{"formula": "SiHMe3 adsorbed on α-cristobalite SiO2(101) with 4.9 Si-CH3 per nm²", "case": "molecular adsorption, coverage 0.61 nm⁻²", "xc": "ωB97M-V//r2SCAN+rVV10", "remark": "not checked against measurements", "E_ads (negative for stable adsorption) [eV]": -0.35}
{"formula": "Σ33 (118)[1-10] symmetric tilt grain boundary in bcc Ta", "xc": "DFT-r2SCAN", "min. Ta-Ta interatomic distance, d_min [Å]": 2.58}
{"formula": "InGaZnO4 in a low-density amorphous state at 5.24 g/cm³", "case": "In atom (bonded to 6 O at 2.10 to 2.50 Å), sample 2, generated by quenching, no defect introduced", "xc": "LAK on r2SCAN geometries", "remark": "such values missed their lab check, which had only other elements; a learned potential made the glass", "¹¹⁵In nuclear quadrupole coupling constant (C_Q) [MHz]": -243}
{"formula": "bare Cu(111)", "case": "surface Cu atom (bonded to 9 Cu, and to As of the adsorbate; level with the adsorbate-free surface's top heavy atom) beside intact adsorbed AsCl3, coverage 1.14 per nm²", "xc": "r2SCAN ΔSCF on r2SCAN+rVV10 geometries", "remark": "its lab check passed, but had no case like this; at best metastable, as a reacted form is lower", "E_B(Cu 2p3/2) (E_F = 0, calibrated to one experimental line) [eV]": 933.19, "XPS chemical shift of Cu 2p3/2 from the substrate component [eV]": 0.39, "Cu 2p3/2 core-level shift excluding final-state screening, relative to the same line of the substrate [eV]": 0.49, "final-state component of the Cu 2p3/2 CLS (referenced to the substrate line) [eV]": -0.10}
{"formula": "gaseous CrH2", "case": "name: chromium dihydride", "xc": "ωB97M-V//ωB97X-D3(BJ)", "ground-state multiplicity": 5}
{"formula": "isolated slab with 4 metal-atom layers built from bulk ferroelectric Pca21 HfO2 in the (100) orientation", "case": "top and bottom surfaces each losing 2 O per 25 Å² cell and gaining 2 F per O lost, polar direction c", "xc": "r2SCAN+rVV10", "remark": "not checked against measurements", "average bond distance of surface fluorine coordinated by 1 cation [Å]": 1.90, "avg. Bader charge of surface F (1-fold cation-coordinated) [e]": -0.66, "mean surface M–(μ_2-F) bond distance [Å]": 2.09, "avg. Bader charge of surface F (CN = 2) [e]": -0.73, "mean surface M–(μ_3-O) bond distance [Å]": 2.11, "avg. Bader charge of surface O (CN = 3) [e]": -1.32}
{"formula": "the gas-phase dissociative ionization e⁻ + WCp(CO)2 → WCp(CO) + CO⁺ + 2 e⁻", "xc": "B2GP-PLYP-D3(BJ)//ωB97X-D3(BJ)", "remark": "not checked against measurements; a ground state's spin is unsure", "0 K thermochemical threshold energy [eV]": 16.75}
{"formula": "*AlH(CH3)2Cl + *TaCl4 → *Ta(CH3)Cl4 + *AlH(CH3)Cl on Al-terminated Al3Ta(110)", "xc": "r2SCAN+rVV10//rev-vdW-DF2", "remark": "this method puts whole depositions too far uphill; the program warned about an electronic state", "Δ_rE for separately adsorbed species [eV]": 0.31}
{"formula": "single Sb-for-Mo substitution 2.4 Å under the terminating Si plane of Mo3Si(110)", "xc": "RPBE on rescaled rev-vdW-DF2 geometries", "remark": "the same calculation in rev-vdW-DF2 missed its lab check on pure metals; metastable, as a structure with a displaced host atom lies over 1 eV lower", "ΔE for host + SbH3(g) → host with Sb in place of one Mo + 3/2 H2(g) + Mo(s) [eV]": 2.16, "segregation energy ΔE_seg referenced to a like site 4.1 Å beneath the surface (negative values favour this site) [eV]": 0.16}
{"formula": "Si", "sg": "No. 194", "case": "Si-site Se substitution at the I3 (T2) fault lying in the (0001) plane, charge state 0, relative to its bulk site", "xc": "r2SCAN (VASP)", "remark": "not checked against measurements", "site energy ΔE in a hexagonal (ABA) stacking environment, 1.2 Å from the central plane of the planar defect [eV]": 0.108, "site energy ΔE in a cubic (ABC) stacking environment, 2.0 Å from the central plane of the planar defect [eV]": -0.012, "site energy ΔE in a cubic (ABC) stacking environment, 4.3 Å from the central plane of the planar defect [eV]": 0.018, "site energy ΔE in a hexagonal (ABA) stacking environment, 5.1 Å from the central plane of the planar defect [eV]": 0.180, "site energy ΔE in a hexagonal (ABA) stacking environment, 13.8 Å from the central plane of the planar defect [eV]": 0.007}
{"formula": "clean monoclinic ZrO2(-111)", "case": "ordered monolayer of the phosphonic acid C18H39O3P (R-PO(OH)2 → RPO3H* + H*, R = octadecyl, H* on a surface anion), grafting density 2.25 molecules/nm², 1 per simulation cell", "xc": "optB88-vdW on rev-vdW-DF2 geometries", "remark": "not checked against measurements; protons moved, so the layer isn't quite the equation's product", "monolayer formation energy per molecule from the uncoated substrate and the vapor (negative values favorable) [eV]": -5.39}
{"formula": "amorphous In-Ga-Zn oxide (In:Ga:Zn = 1:3:6)", "case": "O atom (bonded to 2 Ga and 1 Zn at 1.86 to 1.98 Å), defect-free, quenched sample 4", "xc": "HSE06 on r2SCAN geometries", "remark": "such values missed their lab check; a learned potential made the glass", "¹⁷O quadrupolar coupling constant C_Q [MHz]": 5.10}